{"formula": "Chevrel-phase YMo6S8", "sg": "R-3", "case": "r2SCAN structure", "xc": "LAK + Boltzmann transport with a constant mean free path", "remark": "not checked against measurements", "orbital magnetoresistance with the field perpendicular to the current (three-axis average, field × mean free path = 100 T nm) [%]": 1.2, "orbital magnetoresistance with the field perpendicular to the current (three-axis average, field × mean free path = 1000 T nm) [%]": 29, "longitudinal orbital magnetoresistance Δρ/ρ at Bℓ = 100 T nm, averaged over three axes [%]": 0.46, "longitudinal orbital magnetoresistance Δρ/ρ at Bℓ = 1000 T nm, averaged over three axes [%]": 15}
{"formula": "AuGa2", "sg": "No. 225", "case": "r2SCAN structure", "xc": "r2SCAN + Boltzmann transport with a constant mean free path", "remark": "not checked against measurements", "orbital magnetoresistance with the field perpendicular to the current (three-axis average, field × mean free path = 100 T nm) [%]": 0.89, "orbital magnetoresistance with the field perpendicular to the current (three-axis average, field × mean free path = 1000 T nm) [%]": 25, "longitudinal orbital magnetoresistance Δρ/ρ at Bℓ = 100 T nm, averaged over three axes [%]": 0.60, "longitudinal orbital magnetoresistance Δρ/ρ at Bℓ = 1000 T nm, averaged over three axes [%]": 17}
{"formula": "SnNb3S6", "sg": "No. 193", "case": "r2SCAN structure", "xc": "PBEsol + Boltzmann transport with a constant mean free path", "remark": "not checked against measurements", "orbital magnetoresistance with the field perpendicular to the current (three-axis average, field × mean free path = 100 T nm) [%]": 2.2, "orbital magnetoresistance with the field perpendicular to the current (three-axis average, field × mean free path = 1000 T nm) [%]": 58, "longitudinal orbital magnetoresistance Δρ/ρ at Bℓ = 100 T nm, averaged over three axes [%]": 0.25, "longitudinal orbital magnetoresistance Δρ/ρ at Bℓ = 1000 T nm, averaged over three axes [%]": 1.4}
{"formula": "Zr5CdPb3", "sg": "P63/mcm", "case": "r2SCAN structure", "xc": "PBEsol + Boltzmann transport with a constant mean free path", "remark": "not checked against measurements", "orbital magnetoresistance with the field perpendicular to the current (three-axis average, field × mean free path = 100 T nm) [%]": 3.5, "orbital magnetoresistance with the field perpendicular to the current (three-axis average, field × mean free path = 1000 T nm) [%]": 76, "longitudinal orbital magnetoresistance Δρ/ρ at Bℓ = 100 T nm, averaged over three axes [%]": 2.1, "longitudinal orbital magnetoresistance Δρ/ρ at Bℓ = 1000 T nm, averaged over three axes [%]": 30}
{"formula": "LuPtAl", "sg": "No. 62", "case": "r2SCAN structure, axes b < a < c", "xc": "PBEsol + Boltzmann transport with a constant mean free path", "remark": "not checked against measurements", "orbital magnetoresistance with the field perpendicular to the current (three-axis average, field × mean free path = 100 T nm) [%]": 1.8, "orbital magnetoresistance with the field perpendicular to the current (three-axis average, field × mean free path = 1000 T nm) [%]": 42, "longitudinal orbital magnetoresistance Δρ/ρ at Bℓ = 100 T nm, averaged over three axes [%]": 0.65, "longitudinal orbital magnetoresistance Δρ/ρ at Bℓ = 1000 T nm, averaged over three axes [%]": 11}
{"formula": "MgIr3Si7", "sg": "No. 167", "case": "r2SCAN structure", "xc": "LAK + Boltzmann transport with a constant mean free path", "remark": "not checked against measurements", "orbital magnetoresistance with the field perpendicular to the current (three-axis average, field × mean free path = 100 T nm) [%]": 1.7, "orbital magnetoresistance with the field perpendicular to the current (three-axis average, field × mean free path = 1000 T nm) [%]": 29, "longitudinal orbital magnetoresistance Δρ/ρ at Bℓ = 100 T nm, averaged over three axes [%]": 0.84, "longitudinal orbital magnetoresistance Δρ/ρ at Bℓ = 1000 T nm, averaged over three axes [%]": 13}
{"formula": "La4Rh3", "sg": "I-43d", "case": "r2SCAN structure", "xc": "HSE06 + Boltzmann transport with a constant mean free path", "remark": "not checked against measurements", "orbital magnetoresistance with the field perpendicular to the current (three-axis average, field × mean free path = 100 T nm) [%]": 2.0, "orbital magnetoresistance with the field perpendicular to the current (three-axis average, field × mean free path = 1000 T nm) [%]": 58, "longitudinal orbital magnetoresistance Δρ/ρ at Bℓ = 100 T nm, averaged over three axes [%]": 1.0, "longitudinal orbital magnetoresistance Δρ/ρ at Bℓ = 1000 T nm, averaged over three axes [%]": 11}
{"formula": "Zr2Al4C5", "sg": "No. 166", "case": "r2SCAN structure", "xc": "LAK + Boltzmann transport with a constant mean free path", "remark": "not checked against measurements", "orbital magnetoresistance with the field perpendicular to the current (three-axis average, field × mean free path = 100 T nm) [%]": 1.6, "orbital magnetoresistance with the field perpendicular to the current (three-axis average, field × mean free path = 1000 T nm) [%]": 55, "longitudinal orbital magnetoresistance Δρ/ρ at Bℓ = 100 T nm, averaged over three axes [%]": 0.63, "longitudinal orbital magnetoresistance Δρ/ρ at Bℓ = 1000 T nm, averaged over three axes [%]": 11}
{"formula": "Lu2Ni2In", "sg": "No. 127", "case": "r2SCAN structure", "xc": "r2SCAN + spin-orbit coupling + Boltzmann transport with a constant mean free path", "remark": "not checked against measurements", "orbital magnetoresistance with the field perpendicular to the current (three-axis average, field × mean free path = 100 T nm) [%]": 3.0, "orbital magnetoresistance with the field perpendicular to the current (three-axis average, field × mean free path = 1000 T nm) [%]": 70, "longitudinal orbital magnetoresistance Δρ/ρ at Bℓ = 100 T nm, averaged over three axes [%]": 0.70, "longitudinal orbital magnetoresistance Δρ/ρ at Bℓ = 1000 T nm, averaged over three axes [%]": 10}
{"formula": "YPdZn", "sg": "No. 62", "case": "r2SCAN structure, axes b < a < c", "xc": "PBEsol + Boltzmann transport with a constant mean free path", "remark": "not checked against measurements", "orbital magnetoresistance with the field perpendicular to the current (three-axis average, field × mean free path = 100 T nm) [%]": 2.1, "orbital magnetoresistance with the field perpendicular to the current (three-axis average, field × mean free path = 1000 T nm) [%]": 52, "longitudinal orbital magnetoresistance Δρ/ρ at Bℓ = 100 T nm, averaged over three axes [%]": 1.0, "longitudinal orbital magnetoresistance Δρ/ρ at Bℓ = 1000 T nm, averaged over three axes [%]": 19}
{"formula": "AgInSe2", "sg": "No. 166", "case": "r2SCAN structure", "xc": "r2SCAN + spin-orbit coupling + Boltzmann transport with a constant mean free path", "remark": "not checked against measurements; it has a gap, or nearly one, in some functional, so may be no metal; the lattice has imaginary phonons at 295 K in one or more functionals", "orbital magnetoresistance with the field perpendicular to the current (three-axis average, field × mean free path = 100 T nm) [%]": 4.4, "orbital magnetoresistance with the field perpendicular to the current (three-axis average, field × mean free path = 1000 T nm) [%]": 230, "longitudinal orbital magnetoresistance Δρ/ρ at Bℓ = 100 T nm, averaged over three axes [%]": 2.1, "longitudinal orbital magnetoresistance Δρ/ρ at Bℓ = 1000 T nm, averaged over three axes [%]": 44}
{"formula": "CoGa3", "sg": "No. 136", "case": "r2SCAN structure", "xc": "PBEsol + Boltzmann transport with a constant mean free path", "remark": "not checked against measurements", "orbital magnetoresistance with the field perpendicular to the current (three-axis average, field × mean free path = 100 T nm) [%]": 2.3, "orbital magnetoresistance with the field perpendicular to the current (three-axis average, field × mean free path = 1000 T nm) [%]": 71, "longitudinal orbital magnetoresistance Δρ/ρ at Bℓ = 100 T nm, averaged over three axes [%]": 1.8, "longitudinal orbital magnetoresistance Δρ/ρ at Bℓ = 1000 T nm, averaged over three axes [%]": 38}
{"formula": "Nb5Ge3", "sg": "No. 193", "case": "r2SCAN structure", "xc": "PBEsol + Boltzmann transport with a constant mean free path", "remark": "not checked against measurements", "orbital magnetoresistance with the field perpendicular to the current (three-axis average, field × mean free path = 100 T nm) [%]": 5.3, "orbital magnetoresistance with the field perpendicular to the current (three-axis average, field × mean free path = 1000 T nm) [%]": 96, "longitudinal orbital magnetoresistance Δρ/ρ at Bℓ = 100 T nm, averaged over three axes [%]": 2.5, "longitudinal orbital magnetoresistance Δρ/ρ at Bℓ = 1000 T nm, averaged over three axes [%]": 38}
{"formula": "La3Pt3Bi4", "sg": "No. 220", "case": "r2SCAN structure", "xc": "HSE06 + Boltzmann transport with a constant mean free path", "remark": "not checked against measurements; without dispersion, so weakly bound layers or chains may lie too far apart", "orbital magnetoresistance with the field perpendicular to the current (three-axis average, field × mean free path = 100 T nm) [%]": 4.1, "orbital magnetoresistance with the field perpendicular to the current (three-axis average, field × mean free path = 1000 T nm) [%]": 89, "longitudinal orbital magnetoresistance Δρ/ρ at Bℓ = 100 T nm, averaged over three axes [%]": 2.3, "longitudinal orbital magnetoresistance Δρ/ρ at Bℓ = 1000 T nm, averaged over three axes [%]": 24}
{"formula": "Mg2Ir5ZnB2", "sg": "No. 127", "case": "r2SCAN structure", "xc": "HSE06 + Boltzmann transport with a constant mean free path", "remark": "not checked against measurements", "orbital magnetoresistance with the field perpendicular to the current (three-axis average, field × mean free path = 100 T nm) [%]": 5.2, "orbital magnetoresistance with the field perpendicular to the current (three-axis average, field × mean free path = 1000 T nm) [%]": 120, "longitudinal orbital magnetoresistance Δρ/ρ at Bℓ = 100 T nm, averaged over three axes [%]": 4.2, "longitudinal orbital magnetoresistance Δρ/ρ at Bℓ = 1000 T nm, averaged over three axes [%]": 74}
{"formula": "Bi2Nb3S6", "sg": "P63/mcm", "case": "r2SCAN structure", "xc": "HSE06 + Boltzmann transport with a constant mean free path", "remark": "not checked against measurements", "orbital magnetoresistance with the field perpendicular to the current (three-axis average, field × mean free path = 100 T nm) [%]": 0.91, "orbital magnetoresistance with the field perpendicular to the current (three-axis average, field × mean free path = 1000 T nm) [%]": 25, "longitudinal orbital magnetoresistance Δρ/ρ at Bℓ = 100 T nm, averaged over three axes [%]": 0.11, "longitudinal orbital magnetoresistance Δρ/ρ at Bℓ = 1000 T nm, averaged over three axes [%]": 1.9}
{"formula": "BaRu2P2", "sg": "No. 139", "case": "r2SCAN structure", "xc": "r2SCAN + Boltzmann transport with a constant mean free path", "remark": "not checked against measurements", "orbital magnetoresistance with the field perpendicular to the current (three-axis average, field × mean free path = 100 T nm) [%]": 0.39, "orbital magnetoresistance with the field perpendicular to the current (three-axis average, field × mean free path = 1000 T nm) [%]": 23, "longitudinal orbital magnetoresistance Δρ/ρ at Bℓ = 100 T nm, averaged over three axes [%]": 0.12, "longitudinal orbital magnetoresistance Δρ/ρ at Bℓ = 1000 T nm, averaged over three axes [%]": 4.7}
{"formula": "CrB4", "sg": "No. 71", "case": "r2SCAN structure, axes a < b < c", "xc": "LAK + Boltzmann transport with a constant mean free path", "remark": "not checked against measurements; the lattice has imaginary phonons at 295 K in one or more functionals", "orbital magnetoresistance with the field perpendicular to the current (three-axis average, field × mean free path = 100 T nm) [%]": 1.8, "orbital magnetoresistance with the field perpendicular to the current (three-axis average, field × mean free path = 1000 T nm) [%]": 58, "longitudinal orbital magnetoresistance Δρ/ρ at Bℓ = 100 T nm, averaged over three axes [%]": 1.1, "longitudinal orbital magnetoresistance Δρ/ρ at Bℓ = 1000 T nm, averaged over three axes [%]": 21}
{"formula": "BaNb4O6", "sg": "No. 123", "case": "r2SCAN structure", "xc": "LAK + Boltzmann transport with a constant mean free path", "remark": "not checked against measurements", "orbital magnetoresistance with the field perpendicular to the current (three-axis average, field × mean free path = 100 T nm) [%]": 1.1, "orbital magnetoresistance with the field perpendicular to the current (three-axis average, field × mean free path = 1000 T nm) [%]": 27, "longitudinal orbital magnetoresistance Δρ/ρ at Bℓ = 100 T nm, averaged over three axes [%]": 0.61, "longitudinal orbital magnetoresistance Δρ/ρ at Bℓ = 1000 T nm, averaged over three axes [%]": 7.4}
{"formula": "LaMg2Cu9", "sg": "No. 194", "case": "r2SCAN structure", "xc": "r2SCAN + Boltzmann transport with a constant mean free path", "remark": "not checked against measurements", "orbital magnetoresistance with the field perpendicular to the current (three-axis average, field × mean free path = 100 T nm) [%]": 9.2, "orbital magnetoresistance with the field perpendicular to the current (three-axis average, field × mean free path = 1000 T nm) [%]": 160, "longitudinal orbital magnetoresistance Δρ/ρ at Bℓ = 100 T nm, averaged over three axes [%]": 3.1, "longitudinal orbital magnetoresistance Δρ/ρ at Bℓ = 1000 T nm, averaged over three axes [%]": 37}
{"formula": "Lu2CoGa8", "sg": "No. 123", "case": "r2SCAN structure", "xc": "PBEsol + Boltzmann transport with a constant mean free path", "remark": "not checked against measurements", "orbital magnetoresistance with the field perpendicular to the current (three-axis average, field × mean free path = 100 T nm) [%]": 2.7, "orbital magnetoresistance with the field perpendicular to the current (three-axis average, field × mean free path = 1000 T nm) [%]": 56, "longitudinal orbital magnetoresistance Δρ/ρ at Bℓ = 100 T nm, averaged over three axes [%]": 1.2, "longitudinal orbital magnetoresistance Δρ/ρ at Bℓ = 1000 T nm, averaged over three axes [%]": 16}
{"formula": "α-ZrSb2", "case": "r2SCAN structure, axes c < a < b", "xc": "HSE06 + Boltzmann transport with a constant mean free path", "remark": "not checked against measurements", "orbital magnetoresistance with the field perpendicular to the current (three-axis average, field × mean free path = 100 T nm) [%]": 3.5, "orbital magnetoresistance with the field perpendicular to the current (three-axis average, field × mean free path = 1000 T nm) [%]": 110, "longitudinal orbital magnetoresistance Δρ/ρ at Bℓ = 100 T nm, averaged over three axes [%]": 1.1, "longitudinal orbital magnetoresistance Δρ/ρ at Bℓ = 1000 T nm, averaged over three axes [%]": 16}
{"formula": "TiPdSi", "sg": "No. 62", "case": "r2SCAN structure, axes b < a < c", "xc": "HSE06 + Boltzmann transport with a constant mean free path", "remark": "not checked against measurements", "orbital magnetoresistance with the field perpendicular to the current (three-axis average, field × mean free path = 100 T nm) [%]": 5.4, "orbital magnetoresistance with the field perpendicular to the current (three-axis average, field × mean free path = 1000 T nm) [%]": 230, "longitudinal orbital magnetoresistance Δρ/ρ at Bℓ = 100 T nm, averaged over three axes [%]": 0.99, "longitudinal orbital magnetoresistance Δρ/ρ at Bℓ = 1000 T nm, averaged over three axes [%]": 20}
{"formula": "D0c Pt3Al", "case": "r2SCAN structure", "xc": "r2SCAN + Boltzmann transport with a constant mean free path", "remark": "not checked against measurements; the lattice has imaginary phonons at 295 K in one or more functionals", "orbital magnetoresistance with the field perpendicular to the current (three-axis average, field × mean free path = 100 T nm) [%]": 1.6, "orbital magnetoresistance with the field perpendicular to the current (three-axis average, field × mean free path = 1000 T nm) [%]": 33, "longitudinal orbital magnetoresistance Δρ/ρ at Bℓ = 100 T nm, averaged over three axes [%]": 0.89, "longitudinal orbital magnetoresistance Δρ/ρ at Bℓ = 1000 T nm, averaged over three axes [%]": 19}